RuH(PF<sub>3</sub>)<sub>2</sub> on Ru(0001); RPBE//rev-vdW-DF2 (remark: the same calculation in rev-vdW-DF2 missed its lab check; a bond is so stretched that an adsorbate may be little more than its pieces; a ligand is bound by another atom than usual; some starts fell apart, so it may be short-lived); E<sub>form</sub> using solid Ru and HF, PH<sub>3</sub> and H<sub>2</sub> gases as references: -2.97 eV
antiferrodistortive strontium titanate, aluminum replacing titanium, charge state 0, total spin 1/2, approximate point group C1; DD-PBE0 on HSE06 geometries (remark: this charge is never the stable one; some of the distortion may be the host's own); sum of Al atomic spin populations: -0.01 electrons; sum of O atomic spin populations: 1.07 electrons; sum of Sr atomic spin populations: -0.01 electrons; sum of Ti atomic spin populations: -0.05 electrons
gaseous SiEt(OMe), name: ethyl(methoxo)silicon; ωB97M-V//ωB97X-D3(BJ); GS spin multiplicity: 1
the aqueous cleavage of the In-N bond of [In(OH)3-NH2]⁻ (a cluster model of InN in an alkali) by HCl, 3 further explicit waters, etchant at 1 mol/L, its parts already together, a path on which the metal first binds the new group; PBE0-D3(BJ)/SMD//B3LYP-D4 (remark: this method missed its lab check; the change with temperature is unreliable; the metal has fewer neighbors than in many solids, so may react far more easily than its film; the metal may hold too few waters; ωB97M-V's barriers on metals are below measured ones); log10(k<sub>Eyring</sub>/s⁻¹) per bond at 80 °C with 1 mol/L pre-associated etchant: 7.8